HSE06 run on interstitial H near the a-Al2O3/a-InGaZn4O7 interface, site in a-InGaZn4O7 at 3.9 Å from interface no. 2, bound to 1 O in the +1 state and to 1 In plus 1 Zn in the -1 state (remark: one site in one model; one charge is only metastable; the glass itself may hold the carrier; includes a wider rearrangement of the stack; its depth differs with its charge; this method missed its lab check) finished: transition level above valence band of amorphous InGaZn4O7 (+1/-1) = 3.03 eV, transition level below conduction band of amorphous InGaZn4O7 (+1/-1) = -0.56 eV, transition level above valence band of amorphous Al2O3 (+1/-1) = 3.25 eV, transition level below conduction band of amorphous Al2O3 (+1/-1) = 2.19 eV
TASK run on interstitial H near the interface of amorphous HfO2 on amorphous InGaZn4O7, 4.7 Å into the amorphous HfO2 from interface 1, bonded to 1 O at charge +1, bonded to 3 Hf at charge -1 (remark: one site in one model; one charge is only metastable; the same calculation in HSE06 missed its lab check) finished: transition level above valence band of amorphous InGaZn4O7 (+1/0) = 6.20 eV, transition level above valence band of amorphous InGaZn4O7 (+1/-1) = 3.20 eV